AlV₂TaNb₂ [C2/m] / PBEsol / density of states within about 0.2 eV of the Fermi energy: 0.939 states/eV per atom
Ru₅TaSi₄ [P4/mmm] / LDA / density of states within about 0.2 eV of the Fermi energy: 0.357 states/eV per atom
FeAu2Ag6 [C2/m] / optPBE-vdW / density of states within about 0.2 eV of the Fermi energy: 0.560 states/eV per atom / degree of spin polarisation around EF: -50.62 % / largest on-site spin moment: 2.955 μ_B
Pd3InSn2 [P-6m2], at 3 GPa / LDA / density of states within about 0.2 eV of the Fermi energy: 0.479 states/eV per atom
SnSc₅ZrIn [Amm2] / PBEsol / density of states within about 0.2 eV of the Fermi energy: 1.660 states/eV per atom
Ge₄SiC [P3m1], -2% (0001) biaxial strain / r²SCAN / density of states within about 0.2 eV of the Fermi energy: 0.128 states/eV per atom / strain-induced change in total energy: 9.862 meV/atom / average in-plane stress (σxx + σyy)/2 (tensile > 0): -4.092 GPa
SnFeNd₃ [Pm3̄m] / PBEsol (remark: doubtful) / density of states within about 0.2 eV of the Fermi energy: 4.290 states/eV per atom / degree of spin polarisation around EF: 91.18 % / largest on-site spin moment: 3.080 μ_B
Pd₂PtSc [P4/mmm] / AM05 / density of states within about 0.2 eV of the Fermi energy: 0.781 states/eV per atom / average vF: 3.527 10⁵ m/s
Ga₂In₂AsSb₃ [R3̄m], uniaxial [0001] strain of -1.5% / PBEsol (remark: doubtful) / density of states within about 0.2 eV of the Fermi energy: 0.582 states/eV per atom
Al₈W [I4/mmm], (001) in-plane biaxial strain of +2%, no out-of-plane cell relaxation / PBEsol / density of states within about 0.2 eV of the Fermi energy: 0.495 states/eV per atom / strain-induced change in total energy: 8.674 meV/atom / average in-plane stress (σxx + σyy)/2 (tensile > 0): 4.261 GPa
CoLaSb [I4₁md] / r2SCAN+rVV10 / density of states within about 0.2 eV of the Fermi energy: 1.065 states/eV per atom
Zr2Si [I4/mcm], -2.4% uniaxial strain along [110] / PBEsol / density of states within about 0.2 eV of the Fermi energy: 0.576 states/eV per atom / strain-induced change in total energy: 7.470 meV/atom / applied uniaxial stress (σ > 0 for tension): -4.910 GPa
hexagonal SnTi₃, uniaxial ε_[0001] = +1.5%, ε⊥ = 0 / r²SCAN (remark: doubtful: the average over energy may be far from the value at the Fermi level itself, and can even change the other way) / density of states within about 0.2 eV of the Fermi energy: 1.059 states/eV per atom
LaZnGa [P63/mmc] / r²SCAN / density of states within about 0.2 eV of the Fermi energy: 0.525 states/eV per atom
CoTi₃Hf₃SeS [P6̄], -1.6% (0001) biaxial strain / HSE06 / density of states within about 0.2 eV of the Fermi energy: 0.413 states/eV per atom / average in-plane stress (σxx + σyy)/2 (tensile > 0): -4.233 GPa
Sc2AuIn [P4/mmm] / vdW-DF3-opt1 / density of states within about 0.2 eV of the Fermi energy: 0.765 states/eV per atom / average vF: 3.427 10⁵ m/s
SnPt₄Sc₅ [P4/mmm], uniaxial [100] strain of +0.8% / SCAN / density of states within about 0.2 eV of the Fermi energy: 0.525 states/eV per atom
Al₆IrLa [P4/mmm] / PBEsol / density of states within about 0.2 eV of the Fermi energy: 0.353 states/eV per atom
Sn₃Ni₃Cu [Cm], lattice parameters set to AuNi₃Sn₃ values / HSE06 / density of states within about 0.2 eV of the Fermi energy: 0.347 states/eV per atom
RhCoNb₆ [Pm3̄] / LDA / density of states within about 0.2 eV of the Fermi energy: 0.859 states/eV per atom
ScPTe [P4/nmm], lattice parameters set to ScAsTe values / HSE06 / density of states within about 0.2 eV of the Fermi energy: 0.321 states/eV per atom
ZnRu₃Si₂ [P4/mmm], at 12 gigapascals / MS-PBEl / density of states within about 0.2 eV of the Fermi energy: 0.579 states/eV per atom
RuTi₃ [Fm3̄m] / SCAN / density of states within about 0.2 eV of the Fermi energy: 0.745 states/eV per atom / average vF: 4.054 10⁵ m/s / degree of spin polarisation around EF: -7.53 % / largest on-site spin moment: 1.379 μ_B
Sn₅CoU [P4/mmm] / PBEsol / density of states within about 0.2 eV of the Fermi energy: 1.505 states/eV per atom / degree of spin polarisation around EF: 47.37 %